Calculated properties

According to vdW-DF-C09, Sn5SSe5Te4 in P3m1 has an electronic DOS in a window of about ±0.4 eV centered on the Fermi energy of 0.298 states/eV per atom.
According to SevenNet-l3i5 (machine-learned potential), K2TaBr6 in Fm-3m, no. 225 has an atomic volume of 34.3 Å3/atom.
According to PET-MAD-S 1.6 (machine-learned potential), CdGa4Sb4Se in R3m, no. 160 (biaxially strained by +1.6% in the (0001) plane) has an atomic volume of 29.6 Å3/atom.
At the HSE level, MnSe in P6_3/mmc, no. 194 (collinear uudd ordering) shows a net spin moment of 0.00 μB/atom.